When Si3GeC4 in Cm is calculated with HSEsol (remark: doubtful: it includes the strain energy of another functional's geometry), the enthalpy of mixing ΔH_mix from the P63mc end members SiC and GeC is 9.608 meV per atom.